low-density a-InGaZnO$_4$ (ρ = 5.24 g/cm³), Zn atom (neighbours O at 1.94, 2.05 and 2.09 Å; H at 1.54 Å; nearest metal Ga at 2.70 Å; 1.54 Å from the defect) at an O vacancy holding one H (charge -1; as H on metal; the missing O was bonded to 2 In and 2 Zn; nearest metals In at 1.7 Å, Zn at 1.8 Å, In at 2.1 Å, Zn at 2.3 Å and Ga at 3.4 Å) by LAK on r²SCAN geometries (remark: such values missed their lab check; a learned potential made the glass; it may ionize in a larger cell; metals trap two of the electrons, and in HSE06 such forms are almost never as stable as charge +1; the sign means little, as η is near 1) => quadrupole coupling C_Q of ⁶⁷Zn 41.8 MHz, field-gradient asymmetry η 0.96